Simulation summary

Compound  Space group  System  Theory  Result
Mg₃ZrCu₄  Im3̄m, No. 229  -  DFT-PBEsol  density of states within about 0.2 eV of the Fermi energy 0.828 states/eV per atom; arithmetic mean of the Voigt and Reuss shear moduli 33.20 GPa; Young's modulus E in the Hill approximation 88.57 GPa; C11 116.5 GPa; C12 75.15 GPa; C44 45.59 GPa
hcp hafnium  -  +1% biaxial strain in the (10-10) plane  optB88-vdW  density of states within about 0.2 eV of the Fermi energy 0.844 states/eV per atom; ⟨vF⟩ 3.792 10⁵ m/s; strain energy per atom 3.026 meV atom⁻¹; half-trace of the in-plane stress tensor (compression negative) 2.160 GPa
CaAg  Cmcm, No. 63  on the lattice of YAg  AM05  density of states within about 0.2 eV of the Fermi energy 0.550 states/eV per atom; ⟨vF⟩ 5.466 10⁵ m/s
Heusler ScPd2Sn  Fm-3m  +3% uniaxial strain along [001], other dimensions held  rev-vdW-DF2  density of states within about 0.2 eV of the Fermi energy 0.526 states/eV per atom; ⟨vF⟩ 4.795 10⁵ m/s; strain energy per atom 6.655 meV atom⁻¹; uniaxial stress σ (positive in tension) 3.791 GPa